DFT-PBE predicts that a sheet of SnO (+1% biaxial strain in its plane) (remark: doubtful: the differences between the cells may be largely numerical noise or rounding; without LO-TO splitting) has a highest-frequency Γ mode without LO–TO splitting of 556 cm^-1.